MnCoSi in #62, (001) facet, thickness t = 13.6 Å / GGA-PBEsol / D(E) averaged from about 0.2 eV below to about 0.2 eV above EF: 0.813 states/eV per atom / degree of spin polarisation around EF: -41.94 % / maximum site-projected spin moment: 3.257 μ_B
TaGe2 in P6222, (0001) surface, 11.4 Å film / GGA-PBE / surface energy σ: 1.72 J m-2
WMoC in R3m, (11-20) surface, 6.0 Å film / GGA-PBE / mean nearest-neighbour distance: 2.033 Å / film thickness measured between the outermost atomic centers: 4.477 Å / shortest interatomic distance: 1.963 Å
tellurantimony (Sb2Te3), neutral missing Te atom (6-fold site), 35-atom host supercell, Sb-rich regime / PET-OMAD-S+D3(BJ) (machine-learned potential) / defect formation enthalpy ΔHf: 1.50 eV
Fe3Sn in #194, (0001) facet, thickness t = 4.3 Å / GGA-PBEsol / mean nearest-neighbour distance: 2.453 Å / film thickness measured between the outermost atomic centers: 2.956 Å / shortest interatomic distance: 2.358 Å
Heusler LiPd2Ge / LAK / D(E) averaged from about 0.4 eV below to about 0.4 eV above EF: 0.431 states/eV per atom
LiVOS in #160, (11-20) facet, thickness t = 4.4 Å / GGA-PBEsol (remark: doubtful: the cells may differ in a second way, such as a distortion that only some of them made, so their differences needn't come from the stated change) / calculated minimum direct energy gap: 0.590 eV
Ti2MnCo in P4/mmm, (110) surface, 8.3 Å film / GGA-PBEsol (remark: doubtful) / vacuum work function: 4.54 eV
3C-SiC in F-43m / MACE-MPA-0 (machine-learned potential) / formation enthalpy: -0.28 eV per atom; vs observed: formation enthalpy -65.3 kJ/mol (β, cubic, 298 K)
Fe2Ni4LiZnAl4 in #6 / GGA-PBE / formation enthalpy: -0.37 eV per atom
Cd2V2O7 in #12, (110) facet, thickness t = 5.4 Å / rSCAN / ionization potential (IP): 7.68 eV
Pt2SSe2Te in #8 / GGA-PBE / D(E) averaged from about 0.2 eV below to about 0.2 eV above EF: 0.224 states/eV per atom
LuOs2Si2 in #139, (100) facet, thickness t = 6.2 Å / r²SCAN / vacuum work function: 4.55 eV
RuRhAgAl in F-43m, neutral Al-on-Ru antisite, 32-atom cell / GGA-PBEsol / D(E) averaged from about 0.4 eV below to about 0.4 eV above EF: 0.947 states/eV per atom
TiRuIrAl in #99, neutral Ru antisite on the Ir site, 32-atom supercell, elemental reference states / PET-OMat-S+D3(BJ) (machine-learned potential) / defect formation enthalpy ΔHf: 0.26 eV
Sc5AlN6 in #12, In on the Sc site (site 1 of 3), site fraction 1/10 / PBE0 / calculated largest energy gap near the Fermi level: 2.356 eV / calculated occupied-unoccupied gap: 2.356 eV
3R-MoSe2 in R3m, sheet, 2 layers / PBE0@PBE (remark: doubtful) / ionization potential (IP): 5.60 eV
Mo2CoPtSi8 in P2/m / GGA-PBE / formation enthalpy: -0.19 eV per atom
HfZrTiN3 in #156, neutral missing Ti atom, supercell of 24 atoms / GGA-PBE / D(E) averaged from about 0.4 eV below to about 0.4 eV above EF: 0.292 states/eV per atom
PdNiGeSi in #11, neutral missing Ge atom, 32-atom supercell, elemental reference states / PET-OMat-S (machine-learned potential) / defect formation enthalpy ΔHf: 1.20 eV
CdCl2, Se on the Cl site in a sheet, site fraction 1/24 / LDA (remark: doubtful: it includes the strain energy of another functional's geometry) / substitution energy E_sub: 3.07 eV
CdS, (110) film, about 10 Å thick, with Se for the outermost S / HSE06@PBE / calculated minimum direct energy gap: 2.246 eV
PbSnSSe in R3m, (11-20) surface, 8.4 Å film / GGA-PBEsol / electron affinity (EA): 3.60 eV
Re2CrMoO12 in I4/mmm / PET-OMAD-S (machine-learned potential) / Voigt–Reuss–Hill shear modulus: 124.3 GPa / Young's modulus (Voigt–Reuss–Hill average): 314.5 GPa / largest normal-mode wavenumber at the simulation cell's Brillouin-zone center: 1048 1/cm / ν_VRH: 0.265 / longitudinal sound speed in the polycrystalline material: 8.223 km s⁻¹ / aggregate shear-wave velocity VS: 4.649 km s⁻¹